Simulation summary

Task: estimate the r²SCAN+rVV10 result for the reaction Zr* + F* + Hacac(g) → Zr(acac)* + HF(g) at the added Zr atom (originally bonded to 6 F) on β-ZrF4(100) with one added ZrF4 unit (1.54 nm² cell) (remark: not checked against measurements).
Answer: reaction energy of ligand uptake -0.85 eV

Q: What does PBEsol on r²SCAN geometries give for dissolved Al in Zr [P63/mmc] (remark: the same calculation in r2SCAN missed its lab check on differences between solutes)?
A: The equilibrium activation enthalpy of vacancy-assisted diffusion, with its most stable site as the zero of energy is 3.26 eV.

Q: What does DFT (r2SCAN) give for a Ga atom (neighbours O at 1.84, 1.85, 1.86 and 1.95 Å; nearest metal Ga at 2.95 Å; 2.09 Å from the defect) at an O vacancy (charge +1; the missing O was bonded to 4 Ga; nearest metals Ga at 1.7 Å, Ga at 2.1 Å, Ga at 2.2 Å, Ga at 2.3 Å and Ga at 3.3 Å) in a-Ga2O3 (remark: not checked against measurements; a learned potential made the glass; this method's Ga and In couplings were 30 to 70% too small in two measured radicals; the isotropic part lacks core polarization; this form is never the stable one in HSE06)?
A: The isotropic average Tr(A)/3 of the ⁶⁹Ga hyperfine tensor is 121 MHz, the principal value of A(⁶⁹Ga) with the smallest magnitude is 109 MHz, the ⁶⁹Ga hyperfine coupling Ayy (intermediate-magnitude principal value) is 111 MHz and the largest-magnitude principal value of the ⁶⁹Ga hyperfine tensor is 144 MHz.

Task: estimate the PBE0-D3(BJ)//ωB97X-D3(BJ) result for the gas-phase dissociative electron attachment e⁻ + IrOBr4 → IrOBr3⁻ + Br (remark: not checked against measurements).
Answer: thermochemical threshold at 0 K -2.42 eV